Simulation summary

## HfMoSi4 in P4/mmm
r²SCAN results
energy of formation: -0.37 eV per atom

## Sr3RhIn3Sn2 intermetallic in P-62m
SevenNet-l3i5 (machine-learned potential) results
energy of formation: -0.53 eV per atom